Simulation summary

According to HSEsol, an Al2 Au3(100) slab (space group Pnma) (6.0 Å slab) (remark: doubtful: it includes the strain energy of another functional's geometry) has a surface energy of 1.27 J/m^2.
According to r2SCAN+D3(BJ)-ATM, a neutral Ge vacancy in Ca2Pt2Ge (space group Fdd2) (30-atom cell, from the pure elements) has a defect formation enthalpy ΔH_f of 2.36 eV.
At the HSE12 level, Br3 Cs1 Pb1 (space group Cmcm) shows a theoretical E_gap of 3.86 eV.
According to HSE06, Ca1 Ga4 V2 (space group I4/mmm) has a density of states N(E) averaged over approximately E_F ± 0.2 eV of 0.310 states/eV per atom.
At the HSE06 level, Ca1 Rb2 S1 Se3 Zn2 (space group Cm) shows a ρ of 4.042 g cm⁻³, a mean distance to the closest neighbouring atom of 2.721 angstrom, an a-axis lattice constant of 15.81 angstrom, a lattice constant b of 4.142 angstrom, a c-axis lattice parameter of 8.135 angstrom and a β angle of the conventional unit cell of 109.6 °.
At the r²SCAN level, the (10-10) surface of Mg3Y2Au4 (space group P-3m1) (4.1 Å film) shows a mean distance to the closest neighbouring atom of 2.817 angstrom, a separation of the film's two opposite outermost atomic planes of 2.683 angstrom and a minimum distance between any two atoms of 2.750 angstrom.
At the HSE06 level, a Cr1 Rh1(110) slab (space group P4/mmm) (7.4 Å slab) (remark: doubtful: it includes the strain energy of another functional's geometry) shows a surface energy of -0.76 J/m^2.
At the PBEsol level, Zn substituting for Cu in GdCuO3 (space group R-3c) (1 in 8) shows a density of states N(E) averaged over approximately E_F ± 0.4 eV of 0.273 states/eV per atom, a DOS spin polarization near E_F of -3.50 %, a net spin magnetic moment per cell of 55.3 μ_B and a largest local magnetic moment (spin contribution) of 6.860 μ_B.